Calculated properties

AlN (aluminum nitride), complex of Be replacing Al and an Al monovacancy, total spin moment of 1 μB in the +1 charge state and 0 μB in the 0 charge state, with a metastable structure in the 0 charge state by HISS + one-dimensional multiphonon theory with HSE06 coupling (remark: the same atoms are lower as another defect; from an extrapolated curve; depends on where the coupling is taken; such values missed their lab check badly, and real capture can be far faster) → direct multiphonon-emission cross section for valence-band hole capture at 300 K, q = 0 1.1e-18 cm²
4H-CSi, complex of a F interstitial and an O interstitial, 4H polytype, charge 0, spin 1/2, about Cs symmetry, nucleus: O with 1 C at 1.40 Å and 2 Si at 1.75 to 1.76 Å, part of the defect, 1.4 Å from the atom with the most spin by PBEsol on HSE06 geometries (remark: this charge is never the stable one) → a_iso(¹⁷O) -26.3 MHz, A_dip(¹⁷O) (A∥ = A_iso + 2A_dip) -9.51 MHz, CQ(¹⁷O) 8.05 MHz, Voronoi spin population of the atom 0.057 electrons
the aqueous cleavage of the Si-N bond of Si(NHSiH3)2(NH2)-NH2 (a cluster model of silicon nitride) by water (helped by H2PO4⁻), 3 further explicit waters, etchant at 1 mol/L, associative path by PBE0-D3(BJ)/SMD//B3LYP-D4 (remark: this method missed its lab check; ωB97M-V's Si-N barriers are far below those from measured etch rates) → Gibbs free energy barrier at 25 °C (largest rise from the reactants or any preceding minimum) 58.3 kJ/mol, log10(k_Eyring/s⁻¹) per bond at 25 °C with 1 mol/L etchant 2.6
Ge (#227), intrinsic stacking fault on (111), ε⊥ = +3% (tension positive), energies as enthalpies at the resulting constant normal stress by PBEsol on r²SCAN geometries (remark: not checked against measurements) → fault energy per unit area 61.0 mJ/m²
AlN:In (16.7 cat%), layered hexagonal structure with the layers fixed flat, epitaxially strained to the (0001) plane of the wurtzite phase at -3% biaxial strain, single Al40In8N48 SQS by HSE06 on r²SCAN+rVV10 geometries (remark: not checked against measurements) → anion-aligned VBM shift from the wurtzite film 0.40 eV, energy of the lowest unoccupied state measured from the wurtzite film's, with the anions as the common reference -0.75 eV
gas-phase reaction W(C2H4)(CO)5 → W(CO)5 + C2H4 by a collision-limit estimate on ωB97M(2)//PBE0-D3(BJ) (remark: not checked against measurements) → upper bound on log10(k∞/s⁻¹) at 200 °C 1.3, upper bound on log10(k∞/s⁻¹) at 300 °C 4.3, upper bound on log10(k∞/s⁻¹) at 400 °C 6.3
the second transition state in the aqueous cleavage of the Sn-O bond of Sn(OH)3-OSn(OH)2CH3 (a cluster model of a tin-oxo resist) by HF with H3O⁺, 3 further explicit waters, etchant at 1 mol/L, its parts already together, a path on which the metal first binds the new group; at this point: 2 H transfers by ωB97M-V/SMD//B3LYP-D4 → Wiberg bond index of the Sn–O bond to the leaving group 0.51, intrinsic atomic orbital partial charge on the central tin atom 1.98 e, q_IAO(leaving O) -0.97 e
adsorbed S atom on suspended monolayer GeS with the puckered, black-phosphorus-like structure by rev-vdW-DF2 (remark: the same atoms are lower as another defect; such values missed their lab check) → (−/2−) double acceptor level above the valence band 1.80 eV, (−/2−) double acceptor level below the conduction band -0.15 eV, vacuum-aligned ε(-1/-2) -3.35 eV
Co(CH2CHCH2)(CO) on Co/Si-terminated CoSi2(110) by rev-vdW-DF2 → C–O bond length in the adsorbate 1.16 angstrom
tetragonal Hf0.5Zr0.5O2:Ge (P42/nmc, Ge at 6.25% of cations), lattice-matched to the polar phase's (001) plane under -3% biaxial strain, own minimum-energy orientation, cation disorder from a single Hf15Zr15Ge2O64 SQS by HSE06 on r²SCAN+rVV10 geometries (remark: not checked against measurements; the tetragonal cell is distorted, and is tetragonal only on average) → calculated Eg (counting any defect levels) 5.87 eV
fluorine-on-oxygen substitutional defect in amorphous indium-gallium-zinc oxide (In:Ga:Zn molar ratio of 2:3:1), O site, d(O–Ga) = 1.86, 1.87 Å and d(O–In) = 2.30 Å in the pristine structure, EF = E_CBM, chemical potentials from ½F2 and ½O2 by HSE06 (remark: a learned potential made the glass; not checked against measurements; one site in one model) → energy required to form the defect in charge state +1 -0.62 eV, energy required to form the defect in charge state -1 0.54 eV
Ti_5 on unpassivated Si(100) p(2×2) (buckled-dimer reconstruction), not reacted with the substrate by GGA-PBEsol (remark: the same calculation in r2SCAN+rVV10 missed its lab check; an atom lies within the surface; a larger cell may hold a lower, longer shape; rests on an intact structure that is metastable against reacting with the surface; the flat form isn't level) → energy of the heaped or upright form less the flat-lying form 0.93 eV
OH-terminated amorphous HfO2 (6.7 OH nm⁻²), reaction O-[C3H9Si]* + HfCp(NMe2)3 → O-Hf(C5H5)(NMe2)2* + [C3H9Si]NMe2 (HfCp(NMe2)3 = (cyclopentadienyl)tris(dimethylamido)hafnium) at a full inhibitor layer of (dimethylamino)trimethylsilane (bound by SiMe3(NMe2) + H* → SiC3H9* + C2H7N; 2.5 per nm²), less one molecule per cell,, at a gas pressure of 10 Pa, in a 1.19 nm² simulation cell by transition-state theory on ωB97M-V//r²SCAN+rVV10 (remark: not checked against measurements; from a constrained structure, not a true saddle; one patch of a glass that a learned potential made; other bonds change too; the true top may be higher; with estimated vibrations) → base-10 logarithm of the per-site net rate in s⁻¹ at 150 °C, assuming no competing reactions -11.9, base-10 logarithm of the per-site net rate in s⁻¹ at 250 °C, assuming no competing reactions -10.5, base-10 logarithm of the per-site net rate in s⁻¹ at 350 °C, assuming no competing reactions -9.6
the reaction iPr-amd* → CH3CH(CH2)NC(CH3)NCH(CH3)CH3* + H* on Co(0001), iPr-amd: N,N'-diisopropylacetamidinate by r²SCAN+rVV10//rev-vdW-DF2 (remark: not checked against measurements) → reaction energy for separately adsorbed reactants and products -0.29 eV
SiCl4 adsorbed on TiN(111), with a full layer of NH in the places of the next N, coverage 1.08 per nm², intact by r²SCAN+rVV10 (remark: an idealized termination) → d_min(Cl_ads···H_surf), nonbonded 2.79 angstrom, largest change in silicon-chlorine bond length on adsorption 0.001 angstrom
hydroxylated α-Al2O3(0001), with 15.3 bridging OH per nm², band of the O-H stretch of weakly hydrogen-bonded OH bonded to two Al (2 modes per cell) at the reacting site after the step O-H* + O-MoF5* → (O)2MoF4* + HF (earlier: MoF6 binds at O-H and loses F as HF), 1.4 nm² cell by GGA-PBEsol (remark: not checked against measurements; the product may have lower forms; rough, from few k-points) → IR intensity per cell summed over both in-plane directions 25 km/mol
monoclinic P21/c ZrO2 with 6.25% Al substitution on the cation sublattice and, on the O sublattice, 1.56% charge-compensating plus 1.56% uncompensated vacancies, σ = 0, single SQS configuration, Zr30Al2O62 by r²SCAN+rVV10 → density 5.654 g/cm3, effective IR-active phonon frequency 354 cm^-1
polar o-HfO2 with 12.5% of the cations replaced by B and 3.12% of the O sites left vacant as compensation, σ = 0, single SQS configuration, Hf28B4O62 by LDA (remark: not checked against measurements) → one third of the trace of the optical dielectric tensor 4.79
WSi2 (tungsten silicide) (#139), Sn diffusion by exchange with a vacancy, substitutional on the Si site, paired with V_Si by PBEsol on r²SCAN geometries (remark: the same calculation in r2SCAN missed its lab check; may not be converged with the cell's size) → activation energy of diffusion at a fixed vacancy concentration 0.39 eV
polar o-HfO2 with 6.25% of the cations replaced by Al and 1.56% of the O sites left vacant as compensation, ε = -3% (biaxial), (001) film, Hf30Al2O63 SQS supercell, uniform P reversal, spacer and polar layers trading places by HSE06 on r²SCAN+rVV10 geometries (remark: not checked against measurements) → switching barrier Eb 67.1 meV per formula unit
H-covered GaN(000-1), reaction GaH(g) + H* → GaH2* (insertion in a surface bond) at a surface N atom, H on three top atoms in four, 1.05 nm² cell by ωB97M-V//r²SCAN+rVV10 (remark: not checked against measurements) → activation energy from the adsorbed state 1.58 eV, apparent activation energy (TS relative to the separated reactants) 0.14 eV, reverse barrier height Eb,rev 1.65 eV
pair of neutral Xe and Ba atoms in vacuum, most stable electronic state found, E = 0 for the dissociated atoms by scalar-relativistic CCSD(T) (remark: not checked against measurements) → interatomic potential at 2.6 Å 2.650 eV, interatomic potential at 2.8 Å 1.463 eV, interatomic potential at 3 Å 0.827 eV, interatomic potential at 3.25 Å 0.435 eV, interatomic potential at 3.5 Å 0.251 eV, interatomic potential at 3.75 Å 0.155 eV
gaseous Ir(acac)(cod), name: (acetylacetonato)(1,5-cyclooctadiene)iridium by ωB97M-V//ωB97X-D3(BJ) → change in cation energy upon geometry optimization from the neutral structure -0.15 eV
HfCl4 on clean α-MoO3(010), associative (non-dissociative) adsorption at 0.77 nm⁻² by RPBE-D3//r²SCAN+rVV10 (remark: not checked against measurements) → adsorption energy, negative when adsorption is favourable -0.40 eV
wurtzite GaN with Gd on 16.7% of the cation sites, (0001) film at +2% biaxial strain, one quasi-random Ga40Gd8N48 cell by LDA (remark: the same calculation in HSE06 missed its lab check; 4f levels left out) → calculated Eg (counting any defect levels) 1.77 eV
the gas-phase dissociative ionization e⁻ + HCN → CN + H⁺ + 2 e⁻, parent molecule: hydrogen cyanide by ωB97M-V//ωB97X-D3(BJ) → thermodynamic threshold (T = 0 K) 19.09 eV
Rh(hfac) adsorbed on Rh(111), hfac: hexafluoroacetylacetonate by optB88-vdW//rev-vdW-DF2 (remark: the same calculation in rev-vdW-DF2 missed its lab check) → formation energy relative to Rh(s), H2O(g), CH4(g), HF(g) and H2(g) 9.31 eV
β-Si3N4(0001) with 6.0 NH2 and 6.0 NH per nm², reaction N-SiH3* + H → N-SiH2* + H2 (hydrogen abstraction by a radical; following N-H* + SiH3(NiPr2) → N-SiH3* + HNiPr2; the grafted Si is bonded to one NH of the surface), 1.50 nm² cell by RPBE//r²SCAN+rVV10 (remark: not checked against measurements) → reaction energy with both reactants and products at infinite separation -0.83 eV, E(adsorbed products) − E(separated reactants), before desorption -0.82 eV, E_des (product) -0.01 eV
Mo interstitial in a-HfAl2O5, energetically preferred site of each cell, arithmetic mean over cells by PBEsol on r²SCAN geometries (remark: not checked against measurements; a learned potential made the glass) → (5+/3+) transition level above the valence band 1.79 eV, (3+/2+) triple donor level above the valence band 2.59 eV
5-atom gold cluster adsorbed on θ-TaN(0001) whose next N sites are all filled by NH, not reacted with the substrate by r²SCAN+rVV10 (remark: this method missed its lab check; a larger cell may hold a lower, longer shape; the program warned about an electronic state; the slab's magnetism may be an artefact; an idealized termination) → energy of the heaped or upright form less the flat-lying form 0.37 eV
an isolated pair of neutral Sr and Ag atoms, lowest electronic state found, relative to the separate atoms by scalar-relativistic ωB97M-V (remark: not checked against measurements) → interatomic potential at 0.7 Å 893.1 eV, interatomic potential at 0.8 Å 541.5 eV, interatomic potential at 0.9 Å 327.5 eV, interatomic potential at 1 Å 202.3 eV, interatomic potential at 1.1 Å 128.4 eV, interatomic potential at 1.2 Å 83.29 eV
InAs (indium arsenide), Gd replacing In by r²SCAN+rVV10 with HSE06 band edges (remark: this method missed its lab check) → only thermodynamically stable charge state 0.00 e